| Compound | Space group | Functional | Result |
|---|---|---|---|
| Sn2Ag5CuSb2 | Pm | PET-OMat-S (machine-learned potential) | G_Hill 12.74 GPa; Young's modulus E in the Hill approximation 35.90 GPa; largest normal-mode wavenumber at the simulation cell's Brillouin-zone center 147.2 cm^-1; formation energy referenced to the P21/m phases of Ag3SnSb and Cu3SnSb 7.633 meV/atom; Hill-averaged Poisson ratio 0.409; aggregate compressional wave velocity VP 3.133 km/s |
| IrYLa2O7 | Ama2 | SevenNet-0 (machine-learned potential) | G_Hill 53.63 GPa; Young's modulus E in the Hill approximation 140.8 GPa; largest normal-mode wavenumber at the simulation cell's Brillouin-zone center 591.6 cm^-1; Hill-averaged Poisson ratio 0.313; aggregate compressional wave velocity VP 5.259 km/s; speed of sound (shear waves, polycrystal) 2.745 km/s |
| AuNiPd2 | P4/mmm | MACE-MPA-0 (machine-learned potential) | G_Hill 48.85 GPa; Young's modulus E in the Hill approximation 132.7 GPa; elastic constant C11 204.2 GPa; elastic constant C12 107.0 GPa; elastic constant C13 148.9 GPa; elastic constant C33 201.3 GPa |
| Ti2InAl | P4/mmm | MACE-MPA-0 (machine-learned potential) | G_Hill 65.45 GPa; Young's modulus E in the Hill approximation 163.9 GPa; elastic constant C11 198.3 GPa; elastic constant C12 45.84 GPa; elastic constant C13 85.36 GPa; elastic constant C33 161.5 GPa |
| LiCd2GaSeS3 | Cm | MACE-MPA-0 (machine-learned potential) | G_Hill 17.39 GPa; Young's modulus E in the Hill approximation 45.84 GPa; largest normal-mode wavenumber at the simulation cell's Brillouin-zone center 323.1 cm^-1; formation energy referenced to the I-42m phases of LiCd2GaS4 and LiCd2GaSe4 3.865 meV/atom; Hill-averaged Poisson ratio 0.318; aggregate compressional wave velocity VP 3.999 km/s |
| AlCrF6 | R-3 | DFT (PBEsol) | G_Hill 50.92 GPa; Young's modulus E in the Hill approximation 105.9 GPa; elastic constant C11 93.28 GPa; elastic constant C12 -27.90 GPa; elastic constant C13 32.17 GPa; elastic constant C33 136.5 GPa |
| In2CuAsTe2 | I-4m2 | DFT (PBEsol) | G_Hill 22.12 GPa; Young's modulus E in the Hill approximation 58.11 GPa; elastic constant C11 86.45 GPa; elastic constant C12 27.52 GPa; elastic constant C13 42.27 GPa; elastic constant C33 70.71 GPa |
| Sn3Ge4 | C2/m | PET-MAD-S 1.6 (machine-learned potential) | G_Hill 25.70 GPa; Young's modulus E in the Hill approximation 65.90 GPa; Hill-averaged Poisson ratio 0.282; theoretical Vickers hardness (Hv, empirical model) 3.880 GPa; aggregate compressional wave velocity VP 3.943 km/s; speed of sound (shear waves, polycrystal) 2.172 km/s |
| Cd6K3Rb3AsP5 | P31m | PET-OMat-S (machine-learned potential) | G_Hill 17.97 GPa; Young's modulus E in the Hill approximation 44.09 GPa; largest normal-mode wavenumber at the simulation cell's Brillouin-zone center 301.7 cm^-1; formation energy referenced to the P-3m1 phases of RbKCd2P2 and RbKCd2As2 1.303 meV/atom; Hill-averaged Poisson ratio 0.227; aggregate compressional wave velocity VP 3.627 km/s |
| PdCo4 | R-3m | MEAM (force field) | G_Hill 90.74 GPa; Young's modulus E in the Hill approximation 239.1 GPa; elastic constant C11 335.0 GPa; elastic constant C12 154.8 GPa; elastic constant C13 151.1 GPa; elastic constant C33 384.0 GPa |
| NaKAsH | P3m1 | PET-MAD-S 1.6 (machine-learned potential) | G_Hill 10.55 GPa; Young's modulus E in the Hill approximation 26.69 GPa; elastic constant C11 50.99 GPa; elastic constant C12 15.63 GPa; elastic constant C13 2.71 GPa; elastic constant C33 33.42 GPa |
| Sn2Zn2Sr3 | Immm | PET-OMat-S (machine-learned potential) | G_Hill 18.62 GPa; Young's modulus E in the Hill approximation 46.95 GPa; Hill-averaged Poisson ratio 0.261; aggregate compressional wave velocity VP 3.483 km/s; speed of sound (shear waves, polycrystal) 1.982 km/s; θD from elastic constants 207.5 K |
| Ca4RhAu3 | R-3m | MACE-MPA-0 (machine-learned potential) | G_Hill 21.83 GPa; Young's modulus E in the Hill approximation 57.16 GPa; elastic constant C11 82.04 GPa; elastic constant C12 35.54 GPa; elastic constant C13 33.39 GPa; elastic constant C33 81.00 GPa |
| ordered CsI0.5Br1.5 | Cm | DFT (PBEsol) | G_Hill 2.93 GPa; Young's modulus E in the Hill approximation 7.96 GPa; largest normal-mode wavenumber at the simulation cell's Brillouin-zone center 192.6 cm^-1; Hill-averaged Poisson ratio 0.359; aggregate compressional wave velocity VP 1.894 km/s; speed of sound (shear waves, polycrystal) 0.888 km/s |
| ordered LaIr2Si0.75Ge1.25 | C2 | PET-MAD-S 1.6 (machine-learned potential) | G_Hill 52.50 GPa; Young's modulus E in the Hill approximation 139.3 GPa; largest normal-mode wavenumber at the simulation cell's Brillouin-zone center 334.0 cm^-1; formation energy referenced to the P4/nmm phases of LaIr2Ge2 and LaIr2Si2 -6.421 meV/atom; Hill-averaged Poisson ratio 0.327; aggregate compressional wave velocity VP 4.199 km/s |
| ordered Cs0.5Rb0.25K0.25CdSb | C2/m | PET-MAD-S 1.6 (machine-learned potential) | G_Hill 16.50 GPa; Young's modulus E in the Hill approximation 39.89 GPa; largest normal-mode wavenumber at the simulation cell's Brillouin-zone center 161.2 cm^-1; formation energy referenced to the P-3m1 phases of CsKCd2Sb2 and CsRbCd2Sb2 1.685 meV/atom; Hill-averaged Poisson ratio 0.209; aggregate compressional wave velocity VP 3.059 km/s |